DFT results

WCl5 adsorbed on Si-terminated tetragonal WSi2(112) precovered with 6.4 Cl per nm², 1.24 nm² cell | rev-vdW-DF2 (remark: the surface itself rearranges; the layer has a lower arrangement that the search missed; may include a further rebuilding of the surface) | shortest interfacial Cl–Si bond, adsorbate Cl to surface Si 2.29 angstrom | maximum W-Cl bond length within the adsorbate 2.57 angstrom